{"formula": "β-gallium sesquioxide", "sg": "C2/m", "case": "S at the O position neighboring In at the Ga position, charge +1, spin 1/2, on the O site with 3 Ga at a mean 1.91 Å and the Ga site with 6 O at a mean 2.00 Å, about C1 symmetry, nucleus: In with 5 O at 2.06 to 2.18 Å and 1 S at 2.53 Å, part of the defect, 2.53 Å from the atom with the most spin", "xc": "r²SCAN on HSE06 geometries", "remark": "this charge is never the stable one; the isotropic part lacks core polarization", "¹¹⁵In isotropic hyperfine constant [MHz]": 36.2, "axial hyperfine parameter b for indium-115 (with A∥ = a + 2b) [MHz]": 21.1}
{"formula": "bixbyite diindium trioxide", "case": "F interstitial defect neighboring Hf at the In position, charge +1, spin 1/2, on the In site with 6 O at a mean 2.19 Å, about C1 symmetry, nucleus: In with 6 O at 2.11 to 2.34 Å, 2.34 Å from the atom with the most spin", "xc": "PBEsol on HSE06 geometries", "remark": "a lower, rearranged state exists; the isotropic part lacks core polarization", "¹¹⁵In isotropic hyperfine constant [MHz]": -48.2, "axial hyperfine parameter b for indium-115 (with A∥ = a + 2b) [MHz]": -1.11}
{"formula": "baddeleyite-type hafnium(IV) oxide", "case": "Si at the Hf position neighboring In at the Hf position, charge 0, spin 1/2, about C1 symmetry, nucleus: In with 6 O at 2.09 to 2.32 Å, part of the defect, 2.95 Å from the atom with the most spin", "xc": "DD-PBE0 on HSE06 geometries", "remark": "a lower, rearranged state exists; the isotropic part lacks core polarization", "¹¹⁵In isotropic hyperfine constant [MHz]": -11.8, "axial hyperfine parameter b for indium-115 (with A∥ = a + 2b) [MHz]": 1.08}
{"formula": "zincblende indium monophosphide", "sg": "F-43m", "case": "antisite In on the P sublattice, charge -1, spin 1/2, about Cs symmetry, nucleus: In with 3 P at 2.56 to 2.61 Å and 1 In at 2.65 Å, 2.65 Å from the atom with the most spin, mean of 2 alike", "xc": "DD-PBE0 on HSE06 geometries", "remark": "the isotropic part lacks core polarization", "¹¹⁵In isotropic hyperfine constant [MHz]": 135, "axial hyperfine parameter b for indium-115 (with A∥ = a + 2b) [MHz]": 17.5}
{"formula": "wurtzite gallium mononitride", "sg": "P63mc", "case": "Mg at the Ga position neighboring In at the Ga position, charge 0, spin 1/2, about C1 symmetry, nucleus: In with 4 N at 2.07 to 2.13 Å, part of the defect, 4.6 Å from the atom with the most spin", "xc": "r²SCAN on HSE06 geometries", "remark": "may not be the lowest state of this charge; the cell is far too small for this state; sensitive to the k-mesh; the isotropic part lacks core polarization", "¹¹⁵In isotropic hyperfine constant [MHz]": -45.2, "axial hyperfine parameter b for indium-115 (with A∥ = a + 2b) [MHz]": 2.37}
{"formula": "indium gallium zinc oxide", "sg": "P2/m", "case": "Tc at the Ga position, Ga and Zn ordered in rows, charge 0, spin 2, about Cs symmetry, nucleus: In with 6 O at 2.14 to 2.22 Å, 3.64 Å from the atom with the most spin, mean of 2 alike", "xc": "HSE06 hybrid DFT", "remark": "the isotropic part lacks core polarization", "¹¹⁵In isotropic hyperfine constant [MHz]": 19.9, "axial hyperfine parameter b for indium-115 (with A∥ = a + 2b) [MHz]": 1.01}
{"formula": "c-elemental silicon", "case": "Ni interstitial defect neighboring a substitutional In atom, charge 0, spin 1/2, about Cs symmetry, nucleus: In with 4 Si at 2.48 to 2.68 Å and 1 Ni at 2.53 Å, part of the defect, 2.53 Å from the atom with the most spin", "xc": "HSE06 hybrid DFT", "remark": "the isotropic part lacks core polarization", "¹¹⁵In isotropic hyperfine constant [MHz]": -4.42, "axial hyperfine parameter b for indium-115 (with A∥ = a + 2b) [MHz]": 59.6}